Calculated properties

r2SCAN molecular dynamics run on InGaZnO4, recoiling O atom, layered, Ga/Zn-ordered structure, axes b < a < c, bonded to 2 Ga and 2 Zn, 182-atom cell at 0 K, kicked about 3° off [010], 33° from pointing at a bonded neighbour, on a line that passes 0.2 Å from the O atom 3.3 Å ahead (remark: not checked against measurements) finished: stored energy E_stored of the relaxed displacement damage from a primary knock-on atom of 17.2 eV = 5.80 eV